First-principles data

Formula & Symmetry & Theory & Remark & Highest optical phonon frequency at Γ [1/cm] \\
\hline
BaAg$_2$SiSe$_2$Te$_2$ & Fmm2 & GGA-PBEsol & without LO-TO splitting & 407 \\
Ba$_2$SrRuO$_6$ & Fm$\bar{3}$m & PET-OMat-S (machine-learned potential) & without LO-TO splitting & 719 \\